Computed values

Crystal; Symmetry; Case; observed; Functional; Remark; Result
WMoAs2I2; -; sheet; -; r2SCAN; -; near-Fermi-level density of states (DOS, window half-width ≈ 0.4 eV) 0.408 states/eV per atom
orthorhombic perovskite CaRuO₃; -; -; -; HSE06+D3(BJ); -; largest local magnetic moment (spin contribution) 1.175 Bohr magnetons
monoclinic SnPt₂S₆; #12; nanosheet, 2L; -; r2SCAN+D3(BJ); -; electron affinity 4.83 eV
Ni2GeSi; Pmm2; (110) surface, 9.0 Å film; -; LDA; -; work function Φ 4.78 eV
Al; -; film with its surfaces parallel to the (111) planes, roughly 12 Å in thickness, outermost Al sites occupied by Sb; -; PBE; -; "average nearest-neighbor distance 2.858 Å; thickness d from the bottommost to the topmost atom 10.46 Å; first-neighbor distance from a substitutional site to the film's host atoms 3.293 Å"
(0001) α-quartz GeO₂ surface; #154; 5.7 Å thick layer; -; WC; -; electron affinity 5.90 eV
2H-SnS₂; -; nanosheet, 4L; SnS2 (P-3m1): electron affinity 4.16 eV (single crystal, 300 K, slight surface contamination, possible band bending, XPS and IPES); HSE06@PBE; -; electron affinity 5.00 eV
tetragonal KMgAs; #129; substitutional Bi on the Mg site (Bi_Mg), substitution level 1/8; -; PBE; doubtful: the moment doesn't fit the electron count, so bands are partly filled on this k-mesh; "total magnetic moment per cell 0.702 Bohr magnetons; largest local magnetic moment (spin contribution) 0.150 Bohr magnetons"